Within DD-PBE0 on HSE06 geometries, Ga on As's site next to Zn on Ga's site in zinc-blende GaAs (space group F-43m) (charge 0, spin 1/2, about Cs symmetry, nucleus: Zn with 3 As at 2.39 to 2.40 Å, part of the defect, 3.13 Å from the atom with the most spin) (remark: probably depends on the cell's size; the isotropic part lacks core polarization) is found to have an isotropic ⁶⁷Zn hyperfine coupling a of -2.46 MHz and an axial ⁶⁷Zn hyperfine coupling b (A∥ = a + 2b) of -0.33 MHz.
S at the O position next to a vacancy on the Zn sublattice (S_O–V_Zn) in ZnO (zinc oxide) (charge -1, spin 1/2, about Cs symmetry, nucleus: Zn with 3 O at 1.95 to 1.96 Å and 1 S at 2.30 Å, 2.3 Å from the atom with the most spin, mean of 2 alike) was studied in DD-PBE0 on HSE06 geometries (remark: this charge is never the stable one; the isotropic part lacks core polarization), where its isotropic ⁶⁷Zn hyperfine coupling a equals -7.45 MHz and its axial ⁶⁷Zn hyperfine coupling b (A∥ = a + 2b) equals 2.24 MHz.
Ga at the Al position next to Zn at the Al position (Ga_Al–Zn_Al) in alpha-Al2O3 (charge +1, spin 1, about C1 symmetry, nucleus: Zn with 6 O at 1.92 to 2.23 Å, part of the defect, 2.23 Å from the atom with the most spin) was studied in PBEsol on HSE06 geometries (remark: HSE06, which gave the structure, may spread the hole too far; the isotropic part lacks core polarization), where its isotropic ⁶⁷Zn hyperfine coupling a equals -25.6 MHz and its axial ⁶⁷Zn hyperfine coupling b (A∥ = a + 2b) equals -2.97 MHz.
F at the O position next to Zn at the Sn position (F_O–Zn_Sn) in tetragonal rutile SnO2 (charge 0, spin 1/2, about Cs symmetry, nucleus: Zn with 4 O at 1.97 to 2.08 Å, part of the defect, 2.3 Å from the atom with the most spin) was studied in HSE06 (remark: the isotropic part lacks core polarization), where its isotropic ⁶⁷Zn hyperfine coupling a equals -4.62 MHz and its axial ⁶⁷Zn hyperfine coupling b (A∥ = a + 2b) equals 0.19 MHz.